crystal & case & theory & remark & binding energy (positive if bound) relative to interstitial H 4.9 Å into the 4H-SiC (Fermi level at the VBM of 4H-SiC) [eV] & binding energy (positive if bound) relative to interstitial H 4.9 Å into the 4H-SiC (Fermi level at mid-gap of 4H-SiC) [eV] \\
\hline
C on Si's site with added H near the interface of nitrided SiO2 on the polar faces of 4H-SiC & Si-face 4H-SiC(0001)/nitrided SiO$_2$ interface 1, 0.7 Å on the 4H-SiC side & r2SCAN & one site in one model; the passivant doesn't stay bonded at the defect; not checked against measurements & 2.83 & 3.09 \\